Q: What does DD-r²SCANH give for a neutral Ba vacancy (5-fold site) in AtBa2FO (space group C2/m) (30-atom cell)?
A: The calculated largest energy gap near the Fermi level is 2.428 eV, the calculated HOMO-LUMO energy gap ΔE_HL is 1.949 eV, the net spin magnetisation per cell is 2 μB and the largest atomic spin magnetic moment is 0.913 μB.

Task: estimate the r2SCAN result for substitutional Bi on the Se site (site 6 of 7) in MoSSe7W3 (space group Pm) (1 in 14) (remark: doubtful: the moment doesn't fit the electron count, so bands are partly filled on this k-mesh).
Answer: calculated largest energy gap near the Fermi level 0.824 eV and calculated HOMO-LUMO energy gap ΔE_HL 0.000 eV